With r²SCAN, we obtain for a Zn atom (with a share of the trapped electrons; neighbours O at 2.00, 2.03 and 2.06 Å; nearest metal Zn at 2.53 Å; 1.88 Å from the defect) at an O vacancy holding one H (charge -1; as H on metal; the missing O was bonded to 4 Zn; nearest metals Zn at 1.7 Å, Zn at 1.8 Å, Zn at 1.9 Å, Zn at 2.1 Å and Zn at 3.2 Å) in a-In-Zn-O (cation ratio In:Zn = 1:5) (remark: not checked against measurements; a learned potential made the glass; it may ionize in a larger cell; metals trap two of the electrons, and in HSE06 such forms are almost never as stable as charge +1; without the cell's charged background, about 0.2 eV higher per unit of positive charge; with the core hole its sign may differ) an initial-state Zn 1s core-level binding energy shift relative to the Zn average in the defect-free film of 0.65 eV and a ΔEB(Zn 1s, initial state) with respect to the same site in the defect-free cell of 0.39 eV.